AgZn2GaO4 [I-42m] (at 16 GPa) was studied in GGA-PBEsol, where its average DOS within approximately ±0.2 eV of the Fermi level equals 0.157 states/eV per atom.

Ag2Cu3Al5 [Cm] (-0.8% biaxial strain in the (100) plane) was studied in r²SCAN, where its average DOS within approximately ±0.2 eV of the Fermi level equals 0.219 states/eV per atom, its strain energy equals 1.235 meV/atom and its mean in-plane stress σ_∥ (positive = tensile) equals -1.634 GPa.

Within r²SCAN, Y₅Ga₄ [No. 12] is found to have an average DOS within approximately ±0.2 eV of the Fermi level of 0.638 states/eV per atom.

Within r²SCAN, UPd2Al3 [P6/mmm] (remark: not the ground state) is found to have an average DOS within approximately ±0.2 eV of the Fermi level of 0.571 states/eV per atom, a degree of spin polarisation around E_F of 35.99 %, a Hill-averaged shear modulus G_H of 75.49 GPa, a modulus of elasticity (Hill average) of 188.6 GPa, a C11 of 217.8 GPa and a C12 of 73.49 GPa.